DFT results

## hydroxylated monoclinic HfO2(-111), with 2.3 terminal OH and 2.3 bridging OH per nm², reaction O-SiH2(NEt2)* + H2O → O-SiH2(OH)* + HNEt2 (co-reactant's ligand exchange; following O-H* + SiH2(NEt2)2 → O-SiH2(NEt2)* + HNEt2; the grafted Si is bonded to one O of the surface), 1.31 nm² cell
HSE06-D3(BJ)//r²SCAN+rVV10 results
remark: not checked against measurements; the by-product is still bonded
E(adsorbed products) − E(separated reactants), before desorption: -0.49 eV
desorption energy E_des (gaseous product): 0.15 eV